Computed values

* body-centered cubic W: r²SCAN mean density of states in a window of roughly ±0.2 eV centred on EF 0.388 states/eV per atom, average vF 8.538 10⁵ m/s, G_Hill 159.3 GPa, aggregate Young's modulus Y (VRH) 409.9 GPa, second-order elastic constant C11 547.9 GPa, second-order elastic constant C12 206.1 GPa; vs lab value: shear modulus = 151.4 GPa (single crystal, 298 K, same in all directions), Young's modulus = 406 GPa, C11 = 501 GPa (bcc, single crystal, 298 K), C12 = 205 GPa (cubic, single crystal, 298 K, adiabatic)
* Y2TlP3 in P-6m2: RPBE mean density of states in a window of roughly ±0.2 eV centred on EF 0.274 states/eV per atom
* trigonal In₂AlAsBi₂ in P3m1, at 2 GPa: PBEsol mean density of states in a window of roughly ±0.2 eV centred on EF 0.071 states/eV per atom
* orthorhombic ordered Zr₀.₅Ti₀.₅Pb in Pmma, +3% uniaxial strain along [100]: LDA mean density of states in a window of roughly ±0.2 eV centred on EF 0.563 states/eV per atom, strain energy per atom 4.322 meV per atom, uniaxial stress (+ tensile, − compressive) 2.133 GPa
* monoclinic WSnS₂Se₂ in P2/m: r2SCAN+rVV10 mean density of states in a window of roughly ±0.2 eV centred on EF 0.340 states/eV per atom
* tetragonal Cu₂SrGe₂ in I4/mmm: PBEsol mean density of states in a window of roughly ±0.2 eV centred on EF 0.314 states/eV per atom, free-carrier plasma energy averaged over all directions 5.881 eV, Drude plasma frequency for light polarized in the basal plane 5.356 eV, c-axis unscreened plasma energy 6.813 eV, orientationally averaged ρλ figure of merit 12.57 10⁻¹⁶ Ω m², ρ0λ within the basal plane 14.36 10⁻¹⁶ Ω m²
* orthorhombic Al₂NiTi in Pmc2₁, +2% biaxial strain in the (100) plane: PBE mean density of states in a window of roughly ±0.2 eV centred on EF 0.821 states/eV per atom, strain energy per atom 6.923 meV per atom, average in-plane stress (tensile positive) 3.759 GPa
* PdAuAgIn in F-43m, +1.5% biaxial strain in the (111) plane: r²SCAN mean density of states in a window of roughly ±0.2 eV centred on EF 0.300 states/eV per atom, average vF 12.33 10⁵ m/s
* trigonal VReS₂Se₂ in P3m1, at 1.5 GPa: PBE+D3(BJ) mean density of states in a window of roughly ±0.2 eV centred on EF 0.868 states/eV per atom
* tetragonal AuCs₂AsI₆ in P4/mmm, on the lattice of Cs2AuSbI6: LDA (remark: doubtful) mean density of states in a window of roughly ±0.2 eV centred on EF 0.312 states/eV per atom
* monoclinic Ge₃Si₂C₃ in Pm, +2.4% biaxial strain in the (100) plane: GFN1-xTB (tight binding) mean density of states in a window of roughly ±0.2 eV centred on EF 0.041 states/eV per atom, strain energy per atom 9.985 meV per atom, average in-plane stress (tensile positive) 4.435 GPa
* tetragonal AgCoMg₂ in P4/mmm: PBEsol (remark: doubtful) mean density of states in a window of roughly ±0.2 eV centred on EF 0.589 states/eV per atom